{"compound": "W", "space_group": "Pm-3n", "method": "mBEEF", "calculated band gap E_g [eV]": 0.0, "experimental value": "band gap 0 eV (β, a metal, no gap)"}